DFT results

Task: estimate the DFT-PBEsol result for a single Mn adatom on Ta(110) under 3% of biaxial tension (remark: the same calculation in r2SCAN+rVV10 missed its lab check on metal adatoms).
Answer: adsorption energy from the free atom (negative if bound) -3.836 eV